First-principles data

[r2SCAN] Si (space group Fd-3m), intrinsic stacking fault on (111), under 2% tensile biaxial strain in the plane (remark: not checked against measurements): fault energy per unit area = 81.2 mJ/m²
[r2SCAN] InSb (space group F-43m), (111) intrinsic stacking fault, 3% compressive strain normal to the plane, including the work done against the constant normal stress (remark: not checked against measurements): fault energy per unit area = 43.8 mJ/m²
[PBEsol on r²SCAN geometries] ZnO (space group P63mc), (0001) I1 intrinsic stacking fault, 3% compressive strain normal to the plane, including the work done against the constant normal stress (remark: not checked against measurements): fault energy per unit area = 34.7 mJ/m²
[r2SCAN] Cu3Au (space group Pm-3m), intrinsic superlattice stacking fault (S-ISF) on (111), rigid-body shift (1/3)[-1-12] (remark: this method missed its lab check): fault energy per unit area = 57.5 mJ/m²
[RPBE on r²SCAN geometries] W (space group Im-3m), (112) coherent twin boundary, 2% biaxial compressive strain in the plane (remark: not checked against measurements): fault energy per unit area = 635 mJ/m²
[PBEsol on r²SCAN geometries] ZnS (space group P63mc), I2 stacking fault on (0001): fault energy per unit area = -14.0 mJ/m²
[PBEsol on r²SCAN geometries] NiAl (space group Pm-3m), antiphase domain boundary on (110), 1/2[1-11] shift, relaxed sideways from the ideal position, strained 3% in tension perpendicular to the fault, work against the constant load included (remark: the same calculation in r2SCAN missed its lab check): fault energy per unit area = 436 mJ/m²
[PBEsol on r²SCAN geometries] Ti (space group P63/mmc), I2 stacking fault on (0001), under 2% tensile biaxial strain in the plane (remark: not checked against measurements): fault energy per unit area = 343 mJ/m²